Computed values

Calculations on cesium oxalate (Cs2C2O4) (space group P2_1/c, no. 14) with r2SCAN yield a high-frequency relative permittivity of 2.45, an ionic permittivity of 3.99, an optical refractive index of 1.57, a birefringence magnitude of 0.031, a sub-bandgap reflectance of 0.049 and an electronic contribution to the polarizability of 12.1 Å³ per formula unit.